Simulation summary

amorphous InGaZnO4 of low density (4.75 g/cm³), O atom (neighbours Ga at 1.82 Å (which has 3 O), Zn at 1.94 Å (4 O), In at 2.07 Å (5 O); 2.84 Å from the defect) at an O vacancy (charge 0; the missing O was bonded to 2 In and 1 Ga; nearest metals In at 1.7 Å, Ga at 1.7 Å, In at 1.8 Å, Zn at 3.4 Å and In at 3.8 Å), 1 eV broadening, energy scale calibrated to ZnO's measured peak by LAK with a full core hole on r²SCAN geometries (remark: not checked against measurements; a learned potential made the glass) -> absolute height of the 1st of 3 peaks in the oxygen K-edge absorption spectrum 0.86 Mb, O K-edge absorption cross section at the 2nd of 3 peaks 0.92 Mb, oxygen K-edge X-ray absorption cross section at peak 3 of 3 0.53 Mb
monoclinic HfO2, Ta interstitial, q = +1 by r2SCAN meta-GGA (remark: such values missed their lab check) -> initial-state ΔEB(O 1s), defective minus perfect crystal, for a single atom 2.1 Å from the defect centre (lower signed value of 2 site types there) 0.57 eV, initial-state chemical shift of the oxygen 1s binding energy, referenced to the perfect lattice, for the atom with the higher value of 2 distinct kinds lying 2.1 Å from the centre of the defect 0.89 eV, initial-state O 1s core-level binding energy shift relative to pristine bulk for an atom 2.2 Å from the defect center (3rd highest value among 3 inequivalent site types at that distance) 0.35 eV, oxygen 1s initial-state chemical shift in binding energy, referenced to the perfect lattice, for the atom with the 2nd highest value among 3 distinct kinds lying 2.2 Å from the centre of the defect 0.69 eV, oxygen 1s initial-state core-level shift (CLS) in binding energy with respect to the pristine crystal, for the one atom with the highest value among 3 inequivalent types 2.2 Å from the center of the defect 0.80 eV, O 1s initial-state CLS (binding-energy scale, perfect-crystal reference) of one atom at a distance of 2.3 Å from the defect centre 0.69 eV
near-interface oxygen vacancy in a-Al2O3/a-In3GaZn2O8, layer: amorphous In3GaZn2O8, distance from interface 1: 3.9 Å, bonded atoms: 1 Ga + 2 In + 1 Zn by r2SCAN meta-GGA (remark: one site in one model; shallow levels aren't counted; the defect moves or rebonds away from this site; a lower structure may be missing) -> charge state stable throughout the band gap of amorphous In3GaZn2O8 2 e
aniline adsorbed on amorphous Si2N2O with 1.7 NH2, 3.4 OH and 3.4 NH per nm², not dissociated, surface concentration 0.85E14 cm-2 by rev-vdW-DF2//r²SCAN+rVV10 (remark: not checked against measurements; one small patch, and a learned potential made the glass; the surface is metastable, as it has a lower form) -> adsorption energy, defined as E(adsorbate/surface) − E(surface) − E(free adsorbate) -0.79 eV
GaN, Si–vacancy defect pair (Si(Ga)–V(Ga)), charge -2, atom: Si with 4 N at 1.69 to 1.81 Å, part of the defect by PBEsol ΔSCF on r²SCAN geometries (remark: such values missed their lab check; the frozen core may make Si's shifts 10 to 20% too large) -> Si 2p core-level binding energy shift relative to substitutional Si on the Ga site in charge state +1 -1.44 eV
bare TiN(100), MoOCl4 adsorbed on a full inhibitor layer of bis(dimethylamino)dimethylsilane (bound by SiMe2(NMe2)2 → SiC4H12N* + C2H6N*; 1.1 per nm²), 1.78 nm² cell by r²SCAN+rVV10 -> nearest-neighbor distance from the molecule's Cl to surface Ti 2.43 Å, d_min(O_molecule–Si_inhibitor) 1.81 Å, nearest-neighbor distance from the molecule's O to surface Ti 1.90 Å, z-position of the precursor Mo relative to the top heavy atom of the undisturbed layer -0.8 Å, Bader net charge of the adsorbate -2.31 e
a-SiO2 with an OH site density of 4.1 sites/nm², reaction [C4H7O2]* + MoO2Cl2 → Cl* + [C4H7O2]MoO2Cl at a full inhibitor layer of butanoic acid (bound by nPrCOOH + OH* → C4H7O2* + H2O; 3.4 per nm²), 1.45 nm² supercell, gas pressure 10 Pa by transition-state theory on optB88-vdW//r²SCAN+rVV10 (remark: not checked against measurements; one patch of a glass that a learned potential made; the slab has a lower form; with estimated vibrations) -> base-10 logarithm of the unimolecular rate constant from the adsorbed state in s⁻¹ at 400 °C -1.0
F/a-Al2O3 at 7.2 F atoms nm⁻², surface Al atom (bonded to 4 O and F, and to F of the adsorbate; 1.7 Å below the adsorbate-free surface's top heavy atom) beside intact adsorbed XeF2, 0.90 nm⁻² coverage by HSE06 ΔSCF on r²SCAN+rVV10 geometries (remark: its lab check passed, but had no case like this; one small patch, and a learned potential made the glass; the surface is metastable, as it has a lower form; its calibration, in a metal, may not carry over; at best metastable, as a reacted form is lower) -> Al 2p3/2 core-electron binding energy (CEBE) from the adsorbate-free substrate's vacuum level on a scale anchored to one measured line 81.92 eV
rutile SnO2 (P42/mnm), Al on Sn's site, charge -1, atom: Sn with 6 O at 2.05 to 2.10 Å, 3.1 Å from the defect by r²SCAN ΔSCF (remark: such values missed their lab check, which had only other elements) -> Sn 3d BE shift vs. pristine crystal -0.39 eV, initial-state term of ΔEB(Sn 3d) (defective minus perfect crystal) -0.39 eV, ΔEB(Sn 3d) due to final-state effects (vs. the pristine host) 0.00 eV
Pt(111) with 0.9 Cl per nm² on its terrace, etch step *Pt + *Cl → PtCl(g) (the Pt is an adatom, and takes Cl from the terrace), 1.07 nm² cell by r²SCAN+rVV10 (remark: not checked against measurements; its electronic state is in doubt; the saddle may be that of another motion) -> forward activation energy 0.22 eV, reverse barrier from the adsorbed products 0.58 eV
single F-for-Ti substitution 1.0 Å under the terminating Si plane of C54 TiSi2(111), a < b < c setting, F relaxes off-site by rev-vdW-DF2 (remark: this method missed its lab check on pure metals; the clean surface is partly reconstructed) -> energy to replace one titanium atom with fluorine, referred to gaseous HF less half a molecule of H2 and to solid titanium 1.32 eV, segregation energy ΔE_seg referenced to a like site 4.7 Å beneath the surface (negative values favour this site) -2.99 eV
Ba–Hf pair (neutral atoms, isolated), lowest-lying electronic state obtained by scalar-relativistic r²SCAN -> E(next) − E(lowest) for the electron configurations found at R = 1.2 Å 0.29 eV, E(next) − E(lowest) for the electron configurations found at R = 1.3 Å 0.35 eV, E(next) − E(lowest) for the electron configurations found at R = 1.4 Å 0.47 eV, E(next) − E(lowest) for the electron configurations found at R = 1.5 Å 0.80 eV, E(next) − E(lowest) for the electron configurations found at R = 1.6 Å 0.77 eV, E(next) − E(lowest) for the electron configurations found at R = 1.8 Å 0.37 eV
fully OH-passivated Si(111) (one group on each first-layer atom), band of the bend of OH bonded to Si (mixed with the motion of the slab's own bonds; 9 modes per cell), 1.2 nm² supercell by r²SCAN+rVV10 (remark: not checked against measurements; this method's intensities are noisy on Si and Ge, and weak ones by twofold or more; an idealized termination) -> out-of-plane IR intensity per cell 320 km/mol
gaseous MoCp(CO)(NO)⁺, doublet, cation of: carbonyl(cyclopentadienyl)(nitrosyl)molybdenum by PBE0-D3(BJ)//ωB97X-D3(BJ) -> Eel(quartet) − Eel(doublet) 0.52 eV
hexagonal La2O3 (P-3m1, #164), interstitial Zr diffusion, path: the lowest for long-range travel within one plane, charge +4 by r2SCAN meta-GGA (remark: not checked against measurements) -> migration barrier at a hydrostatic volumetric strain of -1.5% 1.323 eV, migration barrier at a hydrostatic volumetric strain of +1.5% 1.196 eV, Em at -2% biaxial (001) in-plane strain 1.435 eV, diffusion barrier for the most favourable orientation under uniaxial [100] loading, strain -1% 1.255 eV, diffusion barrier for the most favourable orientation under uniaxial [100] loading, strain +1% 1.207 eV
cubic Sc2O3 (Ia-3), vacancy of O, in its lowest form at each charge by r2SCAN meta-GGA (remark: not checked against measurements) -> E(+1/+2) - E_VBM 2.67 eV, pressure coefficient of the (+2/+1) charge transition level with respect to the valence band edge -15 meV/GPa, pressure coefficient of the energy separation from the (+2/+1) level up to the CBM 24 meV/GPa
polar orthorhombic (Pca21) HfO2 with Ce on 25% of the cation sites, stress-free, one quasi-random Hf24Ce8O64 cell, single domain, axis 1 the long one and 3 along the polarization as counted from fluorite by DFT-LDA (remark: not checked against measurements) -> 33 component of the piezoelectric strain tensor d -2.6 pm/V, 31 component of the piezoelectric strain tensor d 1.1 pm/V, 32 component of the piezoelectric strain tensor d -1.1 pm/V, 15 component of the piezoelectric strain tensor d 0.9 pm/V, 24 component of the piezoelectric strain tensor d 10.0 pm/V, d33,f (clamped film, along c) -2.69 pm/V
fluorinated β-Ga2O3(010), θ(F) = 11.6 nm⁻², reaction GaCl* + F* + SiCl4(g) → GaCl2* + SiFCl3(g) at a top Ga atom (originally bonded to 3 F and 2 O), surface unit cell of 1.37 nm² by RPBE//r²SCAN+rVV10 (remark: not checked against measurements; a state may be metastable; the surface is metastable, as it has a lower form) -> reaction energy of the ligand uptake step -0.37 eV
WSi2 (I4/mmm, #139), C11b phase, (001) equibiaxial tensile strain, relaxed along the plane normal by GGA-PBEsol -> average in-plane true stress at 0.8% biaxial strain 4.14 GPa, average in-plane true stress at 2% biaxial strain 9.83 GPa, average in-plane true stress at 4% biaxial strain 18.0 GPa, average in-plane true stress at 6% biaxial strain 24.7 GPa, average in-plane true stress at 8% biaxial strain 29.9 GPa, average in-plane true stress at 10% biaxial strain 33.8 GPa
Al-substituted rutile TiO2 (8-f.u. supercell, 2 Al_Ti, 1 oxygen vacancy), lowest arrangement found, (110) film strained 50% of the way to the lattice of RuO2, space group Cm, the ideal rutile cell's axes a ≤ b, single domain at 0 K and fixed strain by GGA-PBEsol (remark: the same calculation in r2SCAN+rVV10 missed its lab check; the cell is polar, so this may be a frozen ferroelectric's response; undoped rutile TiO2 comes out much too soft) -> smallest principal static dielectric constant εs,min 28.3, middle principal value of the diagonalised static permittivity tensor 31.4, largest principal zero-frequency dielectric constant 98.9
ordered Ge0.25Si0.75 (P-4m2, #115), Ta interstitial, atomically ordered alloy by HSE06 hybrid DFT (remark: a lower state may be missing; spin-orbit coupling matters here, and is left out; less sure for a partly filled d or f shell; this method missed its lab check) -> E(0/+1) - E_VBM 0.50 eV, E_CBM - E(0/+1) 0.42 eV
As_Si in IrSi(011) (Si termination, depth 4.5 Å), cell edges b₀ < a₀ < c₀ by rev-vdW-DF2 (remark: this method missed its lab check on pure metals; a whole plane shifted sideways, so it may depend on the slab's size) -> reaction energy of As-for-Si substitution by AsH3 gas, with 3/2 H2(g) and solid Si as by-products 0.10 eV
Ru(0001)-(1×1)-H with H in all fcc hollows, surface Ru atom (bonded to 2 H and 9 Ru; level with the adsorbate-free surface's top heavy atom; one of 2 alike) beside reacted hexafluorobutadiene (turned into C4HF6 (with H from the slab, on Ru)), 0.99 nm⁻² coverage by r²SCAN ΔSCF on r²SCAN+rVV10 geometries (remark: its lab check passed, but had no case like this; other products may be lower) -> Ru 3d5/2 binding energy (referenced to the Fermi level, calibrated to one measured line) 279.71 eV, ΔBE(Ru 3d5/2) vs. the substrate peak -0.28 eV, initial-state part of BE(Ru 3d5/2) − BE(substrate Ru 3d5/2) -0.22 eV, final-state contribution to the Ru 3d5/2 core-level shift relative to the substrate peak -0.06 eV
B–Lu pair (neutral atoms, isolated), lowest-energy electronic solution found, head-on encounter, energy as ECM by scalar-relativistic LDA (remark: not checked against measurements) -> apsis of the collision at 1 eV 1.570 Å, apsis of the collision at 3 eV 1.449 Å, apsis of the collision at 10 eV 1.246 Å, apsis of the collision at 30 eV 1.037 Å, apsis of the collision at 100 eV 0.811 Å, apsis of the collision at 300 eV 0.604 Å